hydrogen interstitial (H_i) in low-density amorphous InGaZnO4, density 5.24 g/cc, O-In3Ga1 sites, averaged; r2SCAN (remark: a learned potential made the glass; not checked against measurements); energy relative to the average O site (charge +1) 0.26 eV